| Crystal | Case | Method | Remark | Change in ionisation energy from the bare film (from the bulk band edge, mean of both faces) [eV] |
|---|---|---|---|---|
| free-standing Hf0.5Zr0.5O2 slab (parent phase: polar orthorhombic Pca21, orientation: (011), cation layers: 12) | polarization along the c axis, alternating Hf/Zr layers, per 37 Å² surface cell: 3 adsorbed H2O per side, 1 H⁺ moved from the positive to the negative side | r2SCAN+rVV10 | not checked against measurements; the bare film is only metastable; some molecules are loosely bound and turn easily; sensitive to the arrangement of H | -0.18 |